Calculated properties

Crystal & Symmetry & Functional & Cell volume per atom [Å³ per atom] \\
\hline
AgPd$_{2}$Sn & P4mm, tetragonal & HSE06 & 17 \\